First-principles data

Calculations on Fe<sub>4</sub>C<sub>3</sub>O (space group R-3m) with DFT-HSE06 (remark: doubtful: the cell isn't fully relaxed) yield a mean atomic volume of 9.2 Å³ per atom.

With DFT-r2SCAN, we obtain for NaLaTi2O6 (space group P4/mmm) (+1.6% uniaxial strain along [110], other dimensions held) an average nearest-neighbor distance of 2.092 Å, a shortest La–X distance (X in the first shell) of 2.671 Å and a longest La bond length in the first coordination shell of 2.778 Å.

With DFT-r2SCAN, we obtain for TaCu<sub>5</sub> (space group P-62m) (uniaxial [0001] strain of +1%) a length of lattice vector a of 4.478 Å, a cell parameter along the c axis of 4.389 Å, a volumetric mass density of 10.86 g/cm3, an average nearest-neighbor distance of 2.573 Å, a shortest Ta–X distance (X in the first shell) of 2.586 Å and a longest Ta bond length in the first coordination shell of 2.670 Å.

Calculations on NbIrCo6 (space group P4/mmm) with DFT-PBEsol yield a magnetic moment per atom of 0.56 μB per atom.